Li2CaMgC4N2 (No. 8), treated as non-magnetic
functional: r²SCAN
density: 2.20 g/cm³
cohesive energy: 5.11 eV/atom

Ir2Si (No. 225)
functional: r²SCAN
density: 15.52 g/cm³
cohesive energy: 6.84 eV/atom
states at Fermi level: 0.78 per eV per atom
expt.: Ir2Si (Pnma): density 17.066 g/cm³ (X-ray)

Sr2ZnP2 (Cmc21)
functional: GGA-PBE
density: 3.93 g/cm³
cohesive energy: 3.22 eV/atom

Cs2NiSnBr6 (No. 225)
functional: r2SCAN+rVV10
density: 4.77 g/cm³
energy above competing phases: 18 meV/atom
cohesive energy: 3.19 eV/atom

HgNiF6 (No. 148)
functional: r²SCAN
density: 6.82 g/cm³
energy above competing phases: 38 meV/atom
cohesive energy: 2.96 eV/atom

AgHgVO4 (No. 5)
functional: r²SCAN
density: 7.08 g/cm³
energy above competing phases: 18 meV/atom
cohesive energy: 4.19 eV/atom

NaBrO4 (No. 88)
functional: r²SCAN
density: 3.44 g/cm³
energy above competing phases: 293 meV/atom
cohesive energy: 2.62 eV/atom

YbAlB4 (Cmmm)
functional: r²SCAN
density: 6.80 g/cm³
energy above competing phases: -16 meV/atom
cohesive energy: 5.57 eV/atom
states at Fermi level: 0.31 per eV per atom

TlBOF2 (No. 62)
functional: GGA-PBE
density: 5.72 g/cm³
energy above competing phases: 23 meV/atom
cohesive energy: 5.05 eV/atom

BaBeGe2Te6 (No. 1)
functional: r2SCAN+rVV10
density: 5.48 g/cm³
energy above competing phases: 39 meV/atom
cohesive energy: 3.46 eV/atom

SrAgH3 (Pm-3m)
functional: r²SCAN
density: 5.27 g/cm³
energy above competing phases: 111 meV/atom
cohesive energy: 2.62 eV/atom
states at Fermi level: 0.04 per eV per atom

Ne2MoS2 (No. 164)
functional: r2SCAN+rVV10
density: 3.55 g/cm³
energy above competing phases: 15 meV/atom
cohesive energy: 3.04 eV/atom

alpha-Li3N
functional: r²SCAN
density: 1.33 g/cm³
cohesive energy: 2.83 eV/atom
expt.: density 1.3 g/cm³

VCuZn2Ga2 (No. 123)
functional: r²SCAN
density: 7.79 g/cm³
energy above competing phases: 76 meV/atom
cohesive energy: 2.98 eV/atom
states at Fermi level: 0.25 per eV per atom

ScMgAg (P4/mmm)
functional: r²SCAN
density: 4.75 g/cm³
cohesive energy: 3.02 eV/atom
states at Fermi level: 0.55 per eV per atom

Ca3CdCr8O16 (No. 25)
functional: r2SCAN+U
density: 4.60 g/cm³
energy above competing phases: 25 meV/atom

TlSnIrBr6 (No. 146)
functional: vdW-DF-cx
density: 6.40 g/cm³
energy above competing phases: 41 meV/atom

Lu5Si6O17I5 (Fmmm)
functional: r2SCAN+rVV10
density: 5.25 g/cm³
energy above competing phases: 37 meV/atom
cohesive energy: 6.24 eV/atom

NdNbB2S (No. 156)
functional: GGA-PBE
density: 6.83 g/cm³
states at Fermi level: 0.21 per eV per atom

Ta6IrSi2 (No. 140)
functional: GGA-PBE
density: 14.66 g/cm³
energy above competing phases: 44 meV/atom
cohesive energy: 7.78 eV/atom
states at Fermi level: 0.61 per eV per atom

Hf3Pt3Al2 (No. 193)
functional: r²SCAN
density: 13.90 g/cm³
energy above competing phases: 44 meV/atom
cohesive energy: 6.51 eV/atom
states at Fermi level: 0.42 per eV per atom

NiMnO(AsO4) (No. 15)
functional: r2SCAN+U
density: 4.82 g/cm³

NaBi2VO6 (No. 4)
functional: r²SCAN
density: 6.54 g/cm³
cohesive energy: 4.66 eV/atom

BaLaZn2Sn2 (No. 164)
functional: r²SCAN
density: 6.16 g/cm³
energy above competing phases: 15 meV/atom
cohesive energy: 3.26 eV/atom
states at Fermi level: 0.48 per eV per atom